{"formula": "wurtzite AlN", "sg": "P63mc", "case": "Li on Al's site next to Zn on Al's site, charge -1, spin 1, about Cs symmetry, nucleus: Al with 4 N at 1.87 to 1.91 Å, 1.91 Å from the atom with the most spin", "xc": "DD-PBE0 on HSE06 geometries", "remark": "the isotropic part lacks core polarization", "²⁷Al isotropic hyperfine coupling constant [MHz]": -12.2, "b(²⁷Al) = (A∥ − A_iso)/2 [MHz]": 0.66}